DFT results

At the HSE06 level, ZrVAl2 [I4/mmm] shows a frequency of the lowest Γ-point optical mode (negative values denote imaginary frequencies) of -44.16 cm-1.
At the PBEsol level, Pd5Li [Cmmm] shows a bulk elastic modulus of 163 GPa.
According to WC, In2SbTe [P4/mmm] (remark: without LO-TO splitting) has a highest phonon wavenumber at q = 0 (without LO–TO splitting) of 139 cm-1.
According to r2SCAN+D3(BJ), H2Cl3 [Fdd2] has an electronic density of states near the Fermi level (within about 0.2 eV) of 0.472 states/eV per atom.
At the PET-OMAD-S (machine-learned potential) level, ZrCu2Ga [Fm-3m] shows an average volume per atom of 15 Å³/atom.
According to PET-MAD-S 1.6+D3(BJ) (machine-learned potential), ZrSnPtS6 [P3m1] (sheared by +0.75% between the [11-20] and [1-100] axes) has a frequency of the lowest Γ-point optical mode (negative values denote imaginary frequencies) of 27.81 cm-1.
According to MVS, FeNbF6 [Fm-3m] (+1% biaxial strain in the (001) plane, other dimensions held) has a computed E_gap of 0.0 eV.
At the r2SCAN level, LaCuIn [P6_3/mmc] (remark: doubtful: it relaxed to a cell whose proportions differ from the given one's by over 8%) shows a C33 of 54.19 GPa, a C44 of 24.23 GPa, a directionally averaged bare plasma frequency of 3.937 eV, an intraband plasma frequency ωp (E ∥ ab) of 3.440 eV, a ħω_p,c of 4.777 eV and a directionally averaged resistivity–mean free path product of 13.72 10⁻¹⁶ Ω m².
At the HSE06 level, Mg2Ge2P3As [C2] shows a mean nearest-neighbour (NN) distance of magnesium for a coordination number of 4 of 2.560 Å.
According to PBEsol, greenockite (CdS) (-2% uniaxial strain parallel to [0001]) has a computed minimum direct energy gap of 1.124 eV. Measurements on unstrained CdS (P63mc) find a band gap of 2.42 eV (bulk).
At the HSE06 level, Ge3N4 [P31c] (+3.6% (11-20) biaxial strain, out-of-plane dimension fixed) shows a computed E_gap of 3.0 eV.
According to HSE06, CuGaSSe [I2_12_12_1] (remark: doubtful: two programs disagree under PBEsol) has a lattice parameter c of 10.83 Å.
At the r2SCAN+rVV10 level, TaAgNiCu [I-4m2] shows an average volume per atom of 14 Å³/atom.
According to vdW-DF3-opt2, SrPtP [P6_3/mmc] has an average volume per atom of 22 Å³/atom.
According to HSE06, NiC2N2Se2 [C2/m] has a computed E_gap of 2.2 eV.
At the PET-OMAD-S (machine-learned potential) level, ordered AlAs0.2Sb0.8 [R3m] shows a G_VRH of 29.34 GPa, a Young's modulus (Voigt–Reuss–Hill average) of 74.40 GPa, a C11 of 97.34 GPa, a C12 of 33.03 GPa, a C13 of 28.91 GPa and a C33 of 104.3 GPa.
According to vdW-DF3-opt1, La3Y3MgIn2Al3 [Imm2] has a computed E_gap of 0.0 eV.
According to HSE06, Li2SrTiO4 [I-42m] has a computed E_gap of 6.6 eV.
At the WC level, In2Al3As5 [I-4m2] shows a computed minimum direct energy gap of 0.926 eV.
At the r2SCAN level, Ga7P4As2Sb [R3m] (remark: without LO-TO splitting) shows a highest phonon wavenumber at q = 0 (without LO–TO splitting) of 377 cm-1.
At the GW (G0W0@r2SCAN) level, Ag2Ga2SeSTe2 [C2] shows a computed minimum direct energy gap of 1.476 eV.
At the HISS level, TiMo7 [P4/mmm] (-3% (001) biaxial strain, out-of-plane dimension fixed) shows a strain-induced change in total energy of 62.94 meV/atom and an average in-plane stress (tensile positive) of -23.28 GPa.
At the HSE06+D3 level, RhClBr2 [C2/m] shows a maximum zone-centre phonon frequency ω_max of the modelled cell of 311.7 cm-1.
According to HSE06, MgTi2O4 [Fd-3m] (-1% uniaxial strain parallel to [001]) (remark: without LO-TO splitting) has a highest phonon wavenumber at q = 0 (without LO–TO splitting) of 649 cm-1.